C2H2* → 2 CH* on N/Ti-terminated TiN(100) | r2SCAN+rVV10//rev-vdW-DF2 (remark: not checked against measurements) | energy change of the surface reaction, each species adsorbed on its own: 0.97 eV
Ir(111) with 1.0 F/nm² on the terrace, etch step *IrF + *F → IrF2(g) (the Ir is an adatom, and takes F from the terrace), 1.02 nm² cell | r2SCAN+rVV10 (remark: not checked against measurements) | surface reaction energy before product desorption: 0.38 eV
Al(CH3CH(CH2)CH3)2(acac)* → Al(CH3CH(CH2)CH3)2* + acac* on the Al/Rh-terminated RhAl(110) surface, acac: acetylacetonate | r2SCAN+rVV10//rev-vdW-DF2 (remark: this method puts whole depositions too far uphill) | energy change of the surface reaction, each species adsorbed on its own: 0.45 eV
amorphous Al2O3 with 7.2×10¹⁴ OH/cm², reaction Mo(C6H6)2 → Mo(C6H6)* + C6H6 at a full inhibitor layer of acetic acid (bound by AcOH + OH* → C2H3O2* + H2O; 5.4 per nm²), 1.11 nm² cell | rev-vdW-DF2//r2SCAN+rVV10 (remark: not checked against measurements; a structure isn't fully relaxed; one patch of a glass that a learned potential made; the reference layer relaxed to a lower form; the separated products may be too high; the slab has a lower form) | reaction energy between isolated reactants and isolated products: 3.18 eV
the reaction RhCl(CO)2* → Rh(CO)2* + Cl* on Rh(111) precovered with 9.9 O per nm², 1.01 nm² cell | r2SCAN+rVV10//rev-vdW-DF2 (remark: this method puts whole depositions too far uphill; the layer rearranges into a higher form than its reference, and a lower one may exist; the search may have missed a lower arrangement of the layer; the slab's lower magnetic state isn't used) | energy change of the surface reaction, each species adsorbed on its own: 0.54 eV
the reaction SiI3* → SiI2* + I* on Ru/Si-terminated CsCl-type RuSi(110) | rev-vdW-DF2 (remark: not checked against measurements) | energy change of the surface reaction, each species adsorbed on its own: 0.02 eV
clean (110) facet of Mo, reaction Hf(NMe2)4 → C8H23HfN4* + H* (by C-H scission; Hf(NMe2)4 = tetrakis(dimethylamido)hafnium) at a full inhibitor layer of butanethiol (bound by BuSH → C4H9S* + ½ H2; 5.9 per nm²), less one molecule per cell,, 1.54 nm² cell | r2SCAN+rVV10 (remark: not checked against measurements; a product has no bond to the surface, and might desorb) | reaction energy before product desorption, relative to the separated reactants: 0.23 eV
the reaction Ru(CH3)(CO)* → Ru(CH3)* + CO* on Ru(0001) | RPBE//rev-vdW-DF2 (remark: this method puts whole depositions too far uphill) | energy change of the surface reaction, each species adsorbed on its own: -0.23 eV
Al(N(CH3)2)Cl2* → Al(N(CH3)2)Cl* + Cl* on the Al/Co-terminated CoAl(110) surface | rev-vdW-DF2 (remark: this method puts whole depositions too far uphill) | energy change of the surface reaction, each species adsorbed on its own: -0.26 eV
a-SiC:H (42 at.% H, Si40C44H60), reaction Si-H + NH3 → Si-NH2 + H2 of one molecule with one Si-H bond, at one 1.49 Å bond picked as typical, with the attacked Si bonded to 1 H, 2 C and 1 Si, and the leaving H to 1 Si | r2SCAN+rVV10 (remark: this method missed its lab check on reaction energies; the glass is a bond-switching model) | ΔEr (free gas + empty glass → reacted glass + free gaseous byproduct, < 0 if favorable): -0.20 eV
dissociation step *HCOOH → *HCO + *OH on the (110) facet of W | optB88-vdW//rev-vdW-DF2 (remark: not checked against measurements) | energy change of the surface reaction, each species adsorbed on its own: -1.44 eV
amorphous Si3N4 film surface with NH2 and NH site densities of 4.3 and 4.3 nm⁻², respectively, reaction [CHO2]* + MoO2Cl2 → Cl* + [CHO2]MoO2Cl at a full inhibitor layer of HCOOH (bound by HCOOH + NH2* → CHO2* + NH3; 4.3 per nm²), less one molecule per cell,, 1.16 nm² cell | ωB97M-V//r2SCAN+rVV10 (remark: not checked against measurements; its edge-sharing tetrahedra may be unusually reactive; one patch of a glass that a learned potential made; the slab has a lower form) | reaction energy before product desorption, relative to the separated reactants: -0.13 eV
elementary step CCHCHCHC* + * → CCHCCHC* + H* on Co(0001) | optB88-vdW//rev-vdW-DF2 (remark: not checked against measurements) | energy change of the surface reaction, each species adsorbed on its own: 0.69 eV
amorphous HfO2 with 6.7×10¹⁴ OH/cm², reaction O-H* + Ru(EtCp)2 → O-Ru(EtCp)* + EtCpH (Ru(EtCp)2 = bis(ethylcyclopentadienyl)ruthenium) at a full inhibitor layer of (dimethylamino)trimethylsilane (bound by SiMe3(NMe2) + H* → SiC3H9* + C2H7N; 2.5 per nm²), less one molecule per cell,, 1.19 nm² cell | ωB97M-V//r2SCAN+rVV10 (remark: not checked against measurements; one patch of a glass that a learned potential made) | reaction energy before product desorption, relative to the separated reactants: 0.96 eV | reaction energy between isolated reactants and isolated products: 1.42 eV
dried amorphous SiO2, with strained, exposed Si and 1.4 free OH per nm², reaction O-H* + SiMe3(NMe2) → O-SiMe3* + HNMe2 (first ligand exchange), 1.45 nm² cell | HSE06-D3(BJ)//r2SCAN+rVV10 (remark: not checked against measurements; one patch of a glass that a learned potential made) | energy of the separated products relative to the separated reactants: -1.11 eV | product-complex energy relative to the separated reactants (products adsorbed, not yet desorbed): -1.60 eV | energy cost of desorbing the gaseous product from the surface: 0.49 eV
splitting of CH3NH* into CH3* and NH* on the Al3Ta(110) surface with aluminum as the outermost layer | optB88-vdW//rev-vdW-DF2 (remark: not checked against measurements) | energy change of the surface reaction, each species adsorbed on its own: -0.37 eV
SiH2CH3_ads → CH3_ads + SiH2_ads on ScSi(010) (Sc/Si-term., c < a < b) | rev-vdW-DF2 (remark: not checked against measurements; the program warned about an electronic state) | energy change of the surface reaction, each species adsorbed on its own: 0.03 eV
Ti(CH3)Cl3* + H* → TiCl3* + CH4* on the Si-terminated C49-TiSi2(021) surface (lattice parameters a < c < b) | RPBE//rev-vdW-DF2 (remark: this method puts whole depositions too far uphill; the surface itself rearranges) | energy change of the surface reaction, each species adsorbed on its own: -0.85 eV
the reaction AlH(Me-amd)* → Al(Me-amd)* + H* on Al/Ir-terminated IrAl(110), Me-amd: N,N'-dimethylacetamidinate | r2SCAN+rVV10//rev-vdW-DF2 (remark: this method puts whole depositions too far uphill; a bond is so stretched that an adsorbate may be little more than its pieces) | energy change of the surface reaction, each species adsorbed on its own: 0.00 eV
TiSi(210) surface reaction SiH2Cl2* → SiH2Cl* + Cl* (Si-terminated slab, cell edges b < c < a) | optB88-vdW//rev-vdW-DF2 (remark: not checked against measurements) | energy change of the surface reaction, each species adsorbed on its own: -0.39 eV
Si(111):F with one F per top Si, etch step (*Si)2SiF2 → the surface without it + SiF2(g) (SiF2 leaving; once the site has reacted with 1 F2), 1.15 nm² cell | RPBE//r2SCAN+rVV10 (remark: r2SCAN+rVV10 missed its lab check on desorption; an adsorbed atom starts beneath the surface; other bonds change too) | reaction energy with the separated products as the final state: 1.32 eV | desorption energy of the gaseous reaction product: -0.29 eV
H-covered 4H-SiC(000-1) with bilayer steps, apart from the reacting sites, reaction SiHCl(g) → SiHCl* (addition to dangling bonds; the Si atom bridges the two sites) at an atom of a step's edge and a top atom bonded to it (bare Si and bare C), 2.62 nm² cell | RPBE//r2SCAN+rVV10 (remark: not checked against measurements; other bonds change too) | energy change on going from the separated reactants to the product: -2.15 eV
Al(111) with 3.6 I/nm² on the terrace, etch step *AlI + *I → AlI2(g) (the Al is an adatom, and takes I from the terrace), 1.10 nm² cell | RPBE//r2SCAN+rVV10 (remark: not checked against measurements; another form of the site takes a further ligand with no barrier; other bonds change too; the open-shell product is less sure) | reaction energy with the separated products as the final state: 1.22 eV
silicon-rich hydrogenated amorphous silicon nitride (SiN:H) with 13% H (modelled as Si52N56H16), reaction Si-Si + H2O → Si-OH + H-Si of one molecule with one Si-Si bond, at one 2.58 Å bond picked as typical, with the attacked Si bonded to 3 N and 1 Si, and the leaving Si to 3 N and 1 Si at angles of 100°, 117° and 123° to the bond | PBE0-D3(BJ) on r2SCAN+rVV10 geometries (remark: the same calculation in r2SCAN+rVV10 missed its lab check on reaction energies; the glass is a bond-switching model; other bonds change too) | reaction energy relative to the gas-phase molecule and the pristine glass (negative = exothermic): 0.22 eV
NHCHCHNH* → NHCHCHN* + H* on Al/Ni-terminated NiAl(110) | optB88-vdW//rev-vdW-DF2 (remark: not checked against measurements) | energy change of the surface reaction, each species adsorbed on its own: -0.35 eV
SiCl2N(CH3)2* → N(CH3)2* + SiCl2* reaction on silicon-terminated MnP-type RhSi(011) (axes b < a < c) | r2SCAN+rVV10//rev-vdW-DF2 (remark: not checked against measurements) | energy change of the surface reaction, each species adsorbed on its own: 0.34 eV
reaction Al(acac)Cl* → Al(acac)* + Cl* on Al-terminated θ-CuAl2(001), acac: acetylacetonate | r2SCAN+rVV10//rev-vdW-DF2 (remark: this method puts whole depositions too far uphill; the surface itself rearranges) | energy change of the surface reaction, each species adsorbed on its own: 0.93 eV
fluorinated β-Ga2O3(010), with 2.9 terminal F and 8.7 bridging F per nm², etch step *GaF3 + HCl(g) → *GaF3-Cl + H (on 1 O) (HCl splitting its H-Cl bond), 1.37 nm² cell | rev-vdW-DF2//r2SCAN+rVV10 (remark: not checked against measurements; other bonds change too; the product isn't quite the equation's; the surface is metastable, as it has a lower form) | E_rxn (product minus isolated reactants): -0.81 eV
the reaction SiI2* → SiI* + I* on Si-terminated tetragonal MoSi2(112) | r2SCAN+rVV10//rev-vdW-DF2 (remark: not checked against measurements; a pose with a barely broken bond is lower; the surface itself rearranges) | energy change of the surface reaction, each species adsorbed on its own: -0.41 eV
amorphous SiOCN with 11% H (modelled as Si40O40N18C10H14), reaction Si-C + NH3 → Si-NH2 + H-C of one molecule with one Si-C bond, at one 1.88 Å bond picked as typical, with the attacked Si bonded to 2 O, 1 N and 1 C, and the leaving C to 2 H and 2 Si at angles of 106°, 106° and 129° to the bond | r2SCAN on r2SCAN+rVV10 geometries (remark: the same calculation in r2SCAN+rVV10 missed its lab check on reaction energies; the glass is a bond-switching model) | reaction energy relative to the gas-phase molecule and the pristine glass (negative = exothermic): 1.11 eV
the reaction SiHCl* → SiCl* + H* on Ni(111) | rev-vdW-DF2 (remark: not checked against measurements) | energy change of the surface reaction, each species adsorbed on its own: -0.69 eV
Si0.5Ge0.5(100)-(2×1), with one Cl on each dimer atom, reaction AsH3 → AsH2* + H*, 1.22 nm² cell | rev-vdW-DF2//r2SCAN+rVV10 (remark: not checked against measurements; one random arrangement of the alloy) | reaction energy before product desorption, relative to the separated reactants: 0.28 eV